## free-standing (100) slab of tetragonal (P42/nmc) HfO2 with 4 cation layers, indexed on a 3.6 × 3.6 × 5.2 Å cell, bare
r2SCAN+rVV10 results
remark: not checked against measurements; the film left that phase as it relaxed, and what it became depends on the search
excess stress per face along the cell's 5.16 Å edge (positive if tensile): -4.05 N/m
excess stress per face perpendicular to the cell's 5.16 Å edge (positive if tensile): 7.83 N/m
magnitude of the shear excess stress per face along the cell's 5.16 Å edge: 0.02 N/m